First-principles data

With DFT (PBEsol), we obtain for the band of the Si-O stretch of OH bonded to Hf and Si (one mode per cell) at the reacting site after the step O-HfBr3* + H → O-HfBr2* + HBr (earlier: HfBr4 binds at O-H and loses Br as HBr) on low-cristobalite SiO₂(101) (single-silanol coverage: 4.9 nm⁻²) (cell area 1.6 nm²) (remark: the product may have lower forms) an average length of the bonds undergoing the stretching vibration of 1.692 Å.

Calculations on an ordered monolayer of the phosphonic acid C10H6F17O3P (R-PO(OH)2 → RPO3H* + H*, R = 1H,1H,2H,2H-perfluorodecyl, H* on a surface anion) on unmodified AlN (10-10) surface (surface density 2.16 molecules per nm², 1 in each cell) with optB88-vdW on rev-vdW-DF2 geometries (remark: this kind of calculation missed its lab check; such changes were mostly too negative; protons moved, so the layer isn't quite the equation's product) yield a change in work function after coating, taken as the vacuum-level step with band bending neglected of 1.37 eV.

Calculations on the surface step SiH₃CH₃* → SiH₂CH₃* + H* on the Ni termination of δ-Ni₂Si(100) (cell axes b < a < c) covered beforehand with 2.9 PF₃ per nm² (surface cell area 1.05 nm²) with RPBE//rev-vdW-DF2 (remark: it may split as it lands; the layer rearranges into a higher form than its reference, and a lower one may exist) yield an energy barrier for the surface reaction from the adsorbed initial state of 0.47 eV.

With RPBE//rev-vdW-DF2, we obtain for Ru(Me-amd)2(CO)2 adsorbed on Ru(0001) precovered with 5.0 H per nm² (1.59 nm² cell, Me-amd: N,N'-dimethylacetamidinate) (remark: the same calculation in rev-vdW-DF2 missed its lab check on clean surfaces; the search may have missed a lower arrangement of the layer) an adsorption energy (negative values indicate binding) of -0.51 eV and a change in adsorption energy relative to the clean surface (positive = weaker binding) of 0.28 eV.

With transition-state theory with Eckart tunneling on ωB97M-V//ωB97X-D3(BJ), we obtain for TaH₂I₃ + SiH₄ → TaH₃I₂ + SiH₃I (gas-phase ligand exchange) (remark: not checked against measurements) a log10 of the per-collision reaction probability at 100 °C in the high-pressure limit of -15.9, a log10 of the per-collision reaction probability at 200 °C in the high-pressure limit of -13.5, a log10 of the per-collision reaction probability at 300 °C in the high-pressure limit of -11.9 and a log10 of the per-collision reaction probability at 400 °C in the high-pressure limit of -10.7.

With optB88-vdW//rev-vdW-DF2, we obtain for Si(CH₃)₃(N(C(CH₃)(NCH₃))(CH₃))* → Si(CH₃)₂(N(C(CH₃)(NCH₃))(CH₃))* + CH₃* on the (111) surface of nickel (remark: the same calculation in rev-vdW-DF2 missed its lab check) an energy barrier for the surface reaction from the adsorbed initial state of 0.91 eV and a TS energy vs. gas-phase reactant of -0.64 eV.

Calculations on the metal atom (of those within 4 Å) whose 1s level changes most at an O vacancy (charge +2) in amorphous InGaZnO4 of low density (4.75 g/cm³) with LAK ΔSCF on r2SCAN geometries (remark: not checked against measurements; a learned potential made the glass; without the cell's charged background, about 0.2 eV higher per unit of positive charge; some sites include a lasting rearrangement of the glass) yield a ΔE_B(Zn 2p) relative to the Zn average in the defect-free film (mean of 14 sites where the atom is Zn) of 0.62 eV, a lower end of the range of Zn 2p binding-energy shifts ΔE_b at 14 Zn sites (zero at the Zn mean of the film without defects) of -0.06 eV and an E_b(Zn 2p, highest of 14 Zn sites) − E_b(Zn 2p, defect-free film mean) of 1.61 eV.

Calculations on Tc_Zr in baddeleyite (zirconia) (charge -1, spin 1, about C1 symmetry, nucleus: Zr with 7 O at 2.05 to 2.27 Å, 3.18 Å from the atom with the most spin) with hybrid DFT (HSE06) yield a spin-up minus spin-down electron count in the atom's Voronoi cell of 0.002 electrons and a local s-channel spin population (PAW-sphere projection) of 0.002 electrons.

Calculations on Y in place of Zn at the 180° domain wall on (21-30) in wurtzite ZnO (an IDB* with a kink every 2½ cells, whose step moves those kinks, charge +1, one defect per 89 Å² of wall) with r2SCAN on r2SCAN+rVV10 geometries (remark: not checked against measurements; uncorrected for its images' field, which can attract the wall) yield a barrier to the wall stepping through the defect in the more favorable direction of 0.213 eV, a domain-wall step barrier through the defect, harder direction of 0.217 eV, a ΔE_barrier for the DW to pass the defect, overall, easier direction of 0.621 eV and an overall energy barrier for the domain wall to pass the defect, harder direction of 0.621 eV.

With DFT (PBEsol), we obtain for Y at the Σ19 (116)[1-10] symmetric tilt grain boundary in bcc Mo (solute coverage of one atom per 0.61 nm²) (remark: only its sign in r2SCAN was checked against measurements) a Rice-Wang ΔW_sep per solute, most favorable free-surface site on either side of the fracture (< 0 embrittling) of -0.87 eV.

Calculations on a C dangling bond (backed by three Si) with added O near the interface of SiO2 on the polar faces of 4H-SiC (0.9 Å into the 4H-SiC from interface 2, the C face, (000-1), of 4H-SiC against SiO2) with hybrid DFT (HSE06) (remark: one site in one model; the site was built around H, so may be tight; a lower structure may be missing; not checked against measurements) yield a ΔE_r for passivation at E_F = (E_c + E_v)/2 of 4H-SiC (atoms exchanged with O₂ molecules, negative = exothermic) of -1.05 eV and a passivation reaction energy (negative if exothermic) from H2O, releasing H2 (Fermi level at mid-gap of 4H-SiC) of 1.57 eV.

Calculations on a C atom (in C4H10Al; bonded to 2 H, C and Al, and to Hf of the surface) of reacted AlEt3 (split into C4H10Al (on Hf and O) and C2H5 (on Hf)) on bare monoclinic HfO2(001) (coverage 0.95 per nm²) with HSE06 ΔSCF on r2SCAN+rVV10 geometries (remark: its lab check passed, but had no case like this; the surface is metastable, as it has a lower form; other products may be lower) yield a C 1s binding energy (referenced to the vacuum level of the adsorbate-free surface, calibrated to one measured line) of 288.91 eV.

Calculations on the B_Si-Si_N associate in β-silicon nitride (charge +1, spin 1/2, on the N site with 3 Si at a mean 1.73 Å, about C1 symmetry, nucleus: Si with 3 N at 1.70 to 1.73 Å and 1 Si at 2.21 Å, 2.21 Å from the atom with the most spin) with r2SCAN on HSE06 geometries (remark: the isotropic part lacks core polarization) yield a ²⁹Si isotropic hf coupling (A_xx + A_yy + A_zz)/3 of -24.8 MHz and a b(²⁹Si) (A∥ = a + 2b) of -3.35 MHz.

With LC-ωPBE-D3(BJ)/SMD//B3LYP-D4, we obtain for the aqueous GaCl₂(H₂O)-SbH₂ + OH⁻ reaction (Ga–Sb cleavage, GaSb cluster model) (hydrolysis in 1 M etchant with 3 extra explicit solvent waters) (remark: this method missed its lab check; includes the metal's uptake of water; the metal may hold too few waters) a G(reactant complex) − G(separated reactants) at 25 °C of -61.7 kJ/mol, a Gibbs free energy of the first transition state (Ga-O bond formation and Ga-Sb bond cleavage) relative to the separated reactants at 25 °C of 42.1 kJ/mol, an Int free energy relative to the separate reactants at 25 °C (bond broken, no new non-water group on the metal) of 20.7 kJ/mol, a relative free energy of the second transition structure (H transfer) at 25 °C, with the sum of the isolated reactants set to zero of 27.0 kJ/mol and a G_rel of the product complex (25 °C, reference: infinitely separated reactants) of -51.5 kJ/mol.

With detailed balance with unit sticking on rev-vdW-DF2, we obtain for Al(CH₃)Cl₂ adsorbed on the Al/Cu-terminated (101) surface of θ-CuAl₂ (remark: this method missed its lab check on binding energies) a log10(k_d/s⁻¹) for desorption at 200 °C of 2.6, a log10(k_d/s⁻¹) for desorption at 300 °C of 5.0 and a log10(k_d/s⁻¹) for desorption at 400 °C of 6.7.

With transition-state theory on r2SCAN+rVV10, we obtain for the reaction Si-H* + WCl5 → Si-WCl4* + HCl (ligand exchange on a hydrogen-ended surface) on Si(100)-(2×1):H (one H per dimer atom) (1.18 nm² supercell) (remark: not checked against measurements) a log10 of the rate constant (s⁻¹) for reaction from the adsorbed state at 300 °C of 4.3 and a log10 of the rate constant (s⁻¹) for reaction from the adsorbed state at 400 °C of 5.5.